{"compound": "MgZnSnO4", "space_group": "Cm", "system": "neutral Sn vacancy (4-fold site), 28-atom cell", "method": "DFT (r2SCAN)", "theoretical largest spacing between adjacent energy levels near the Fermi level [eV]": 0.967, "theoretical ε(lowest unoccupied) − ε(highest occupied) [eV]": 0.000}